First-principles data

Crystal	Space group	Case	Functional	Remark	Result
cubic Sr2ZrSnO6	Fm-3m	-	DFT (PBEsol)	without LO-TO splitting	top optical phonon 828 cm⁻¹
willemite-II Si3N4	-	+1% uniaxial strain along [111]	GFN1-xTB (tight binding)	-	energy relative to the unstrained cell 1.053 meV/atom; uniaxial stress, positive in tension 3.235 GPa
rhombohedral Li2TaNbO6	R3	-1% biaxial strain in the (0001) plane	DFT (PBE)	-	lattice constant a 5.137 Å; lattice constant c 14.04 Å; density 5.957 g/cm³; mean distance to the nearest neighbour 1.932 Å; shortest distance from Ta to its first shell of neighbours 1.910 Å; longest distance from Ta to its first shell of neighbours 2.112 Å
hexagonal MgCr6Al2GaAs3	P-6m2	-	DFT (PBE)	-	density of states within about 0.4 eV of the Fermi level 0.718 states/eV per atom
tetragonal Zn3Fe4O6F6	I-42m	-	r2SCAN meta-GGA	-	largest spin moment on one atom 3.890 μB
cubic TiNi4Al	F-43m	-1.6% biaxial strain in the (001) plane	r2SCAN meta-GGA	-	density 7.280 g/cm³; mean distance to the nearest neighbour 2.424 Å; shortest distance from Ni to its first shell of neighbours 2.287 Å; longest distance from Ni to its first shell of neighbours 2.336 Å; strain normal to the (001) plane 1.783 %
orthorhombic SnSi2O6	C222	at 4 GPa	HSE03	-	calculated smallest direct gap 4.820 eV
tetragonal CdHgTe2	P4/mmm	+1.5% uniaxial strain along [001]	r2SCAN meta-GGA	-	density of states within about 0.2 eV of the Fermi level 0.423 states/eV per atom
monoclinic Zr3CN2	C2/m	on the lattice of Ti3CN2	DFT (PBEsol)	-	density of states within about 0.4 eV of the Fermi level 0.225 states/eV per atom
rhombohedral Mg2PBr	R3m	-2% biaxial strain in the (11-20) plane	GW (G₀W₀@PBE)	-	calculated smallest direct gap 1.245 eV
trigonal Li3Ag3PAs	P3m1	at 10 GPa	DFT (PBEsol)	-	calculated band gap 0.00 eV
orthorhombic ZrVSiGe	Pmm2	at 10 GPa	DFT (PBEsol)	-	density of states within about 0.2 eV of the Fermi level 0.517 states/eV per atom